Calculated properties

[optB88-vdW] ordered Hf0.5Zr0.5O2 (P21/c): computed Eg^dir = 3.672 eV
[PET-MAD-S 1.6 (machine-learned potential)] La5N4P (C2/m): min. optical phonon freq. at Γ (imag. as negative) = 21.77 cm^-1
[PBE] cubic diamond (carbon): Poisson's ratio (Hill) = 0.072, estimated Vickers hardness (empirical correlation) = 78.17 GPa, longitudinal wave velocity of the polycrystalline aggregate = 17.91 km/s, transverse sound velocity vt of the polycrystalline aggregate = 12.16 km/s, Debye temperature from elastic constants = 2211 K; vs expt.: Poisson's ratio 0.07 (diamond, indenter), Knoop hardness 8000 kgf/mm² (diamond, natural), longitudinal speed of sound 18000 m/s (diamond, average value), transverse speed of sound 12300 m/s, or 12.3 km/s (diamond), Debye temperature 2230 K (diamond)
[PBEsol] GaB12C2 (R-3m), +2.4% uniaxial strain along [0001]: cell volume per atom = 7.9 Å^3/atom
[PBE+D3(BJ)] WMo2VTe8 (Pm), +1% biaxial strain in the (001) plane: cell parameter a = 6.383 angstrom, b-axis lattice constant = 3.504 angstrom, lattice parameter c = 13.00 angstrom, crystal density = 8.289 g/cc, average distance from each atom to its closest neighbor = 2.718 angstrom, shortest Te–X distance (X in the first shell) = 2.657 angstrom
[revTPSS] HfGeSi2O8 (P3m1) (remark: doubtful: it includes the strain energy of another functional's geometry): formation energy = -2.49 eV/atom
[r2SCAN+D3(BJ)] orthorhombic SiSe2 (Ibam), +1% biaxial strain in the (100) plane, other dimensions held: average electron effective mass = 0.70 m_e
[GFN1-xTB (tight binding)] ordered Ga0.2Al0.8As0.8Sb0.2 (R3m): cell volume per atom = 23.0 Å^3/atom
[LDA] Ti6AlSiC4 (P-6m2), +1% biaxial strain in the (0001) plane: density of states within about 0.4 eV of the Fermi energy = 0.311 states/eV per atom
[PBEsol] ordered In0.4Ga0.2Al0.4N (R3m), -2.4% biaxial strain in the (0001) plane: out-of-plane strain normal to (0001) = 1.206 %
[PBE] InGa2AlO6 (R3), R3 order with 42% unlike pairs: cell volume per atom = 10.4 Å^3/atom
[PBEsol] FeCd13 (C2/m): cell parameter a = 11.83 angstrom, b-axis lattice constant = 8.414 angstrom, lattice parameter c = 5.721 angstrom, crystal density = 9.025 g/cc, average distance from each atom to its closest neighbor = 2.860 angstrom, lattice parameter β (conventional cell) = 101.4 degrees